Calculated properties

According to r²SCAN+rVV10, Zr3GeO8 in I-42m has a shear modulus of 69 GPa and an elastic modulus of 189 GPa.